## (1 1 2) NiSc2Si3 surface (space group No. 59), non-spin-polarized
r2SCAN results
surface energy: 1.4 J/m²

## (1 0 2) V20Si4C7P surface (space group No. 35)
r2SCAN results
surface energy: 2.7 J/m²

## (0 0 1) Nb4Ta4Ag7LiO24 surface (space group No. 107)
r2SCAN results
surface energy: 0.8 J/m²

## Tl3AsO4 (space group P63), (11-20) surface
r2SCAN results
surface energy: 0.2 J/m²

## (0 0 1) ordered Mg0.5Zn0.5Te surface (space group No. 115)
r²SCAN+rVV10 results
surface energy: 0.5 J/m²

## (1 0 0) PaCsO3 surface (space group No. 221)
r2SCAN results
remark: may be polar
surface energy: 1.2 J/m²

## (1 1 0) Ag2TeO4 surface (space group No. 15)
r2SCAN results
remark: perhaps lowered by a distortion
surface energy: 0.8 J/m²

## (1 0 0) Bi2Au2Ba surface (space group No. 11)
r²SCAN+rVV10 results
surface energy: 0.6 J/m²

## (1 0 0) ZnMg2S3 surface (space group No. 36)
r²SCAN+rVV10 results
surface energy: 0.7 J/m²

## ZrRh (space group Cmcm), (151) surface
r2SCAN results
surface energy: 1.8 J/m²

## (1 1 4) Ga2Pd5Y surface (space group No. 139)
r2SCAN results
surface energy: 1.4 J/m²

## (1 1 -1) MoNb5 surface (space group No. 12)
r2SCAN results
surface energy: 2.6 J/m²